DFT results

Nb7 Ta2 in C2/m, no. 12, tungsten substitutional on niobium (site 1 of 4), 1 in every 28 substituted by r2SCAN → electronic density of states near the Fermi level (within about 0.4 eV) 1.307 states/eV per atom
Ga6 Hf1 V6 in Immm, no. 71 by BEEF-vdW → electronic density of states near the Fermi level (within about 0.4 eV) 0.870 states/eV per atom
Al3 Au2 Y3 in P31m, no. 157 by OFR2 → electronic density of states near the Fermi level (within about 0.4 eV) 0.629 states/eV per atom
Ga2 N1 Sc6 in Fm-3m, no. 225 by HSE06 → electronic density of states near the Fermi level (within about 0.4 eV) 0.707 states/eV per atom